Computed values

r²SCAN ΔSCF on r²SCAN+rVV10 geometries predicts that a surface N atom (bonded to H and Si, and to Hf of the adsorbate; accepting an H bond from N; 0.1 Å above the adsorbate-free surface's top heavy atom) beside the adsorbed product of the step N-H* + HfCp(NMe2)3 → N-Hf(NMe2)3* + CpH on β-Si3N4(0001) with 6.0 NH2 and 6.0 NH per nm² (coverage 0.67 per nm²) (remark: its lab check passed, but had no case like this; the product may have lower forms) has a N 1s binding energy (referenced to the vacuum level of the adsorbate-free surface, calibrated to one measured line) of 400.25 eV, a N 1s CLS relative to the substrate component of -0.17 eV, a N 1s initial-state shift vs. the substrate line of -0.24 eV and a final-state contribution to the N 1s core-level shift relative to the substrate peak of 0.07 eV.